Simulation summary

Compound	Space group	System	Theory	Shortest phosphorus-copper distance [Å]	off-centre shift of phosphorus relative to its lattice site [Å]
Cu	Fm$\bar{3}$m	Ti_Cu–P_Cu defect pair, 108-site cell, d$_{pair}$ = 3.57 Å, site-to-site distance 3.57 Å, 4 host neighbors in common	r²SCAN	2.51	0.03